DFT results

Compound & Space group & System & Method & Remark & Result \\
\hline
monoclinic HfO2 & - & La_Hf–H_i, net spin 1 μB at charge -1 and 0 μB at charge -2, in a metastable form at charge -1 & HISS & one charge is never the lowest (negative U); such values missed their lab check & emission bandwidth at 0 K for electron capture by a center of charge -1 0.58 eV \\
β-Si3N4 & P63/m & Ge on N's site, on the N site with 3 Si neighbours at a mean 1.74 Å, net spin 0 μB at charge +3 and 1 μB at charge +2, in a metastable form at charge +2 & HSE06 hybrid DFT & it has rearranged away from the named sites; one charge is never the lowest (negative U); such values missed their lab check & emission bandwidth at 0 K for electron capture by a center of charge +3 0.49 eV \\
diamond cubic Si & Fd-3m & As on Si's site next to a vacancy of Si, net spin 0 μB at charge +1 and 1 μB at charge 0 & DD-r²SCAN & such values missed their lab check & emission bandwidth at 0 K for electron capture by a center of charge +1 0.04 eV \\
wurtzite GaN & P6_3mc & Re_Ga defect, net spin 2 μB at charge +2 and 1 μB at charge +1 & HSE06 hybrid DFT & such values missed their lab check & emission bandwidth at 0 K for electron capture by a center of charge +2 0.35 eV; spectral width of the emission at T = 0 K (h⁺ capture, initial q = +1) 0.38 eV \\
4H-SiC & P63mc & Mn on Si's site, on the quasi-cubic site of Si, net spin 3 μB at charge 0 and 4 μB at charge -1 & HSE06 hybrid DFT & such values missed their lab check & emission bandwidth at 0 K for electron capture by a center of charge 0 0.42 eV; spectral width of the emission at T = 0 K (h⁺ capture, initial q = -1) 0.38 eV \\
monoclinic ZrO2 & P21/c & Re on Zr's site, net spin 3 μB at charge 0 and 2 μB at charge -1 & HISS & the host also self-traps holes; such values missed their lab check & spectral width of the emission at T = 0 K (h⁺ capture, initial q = -1) 0.58 eV \\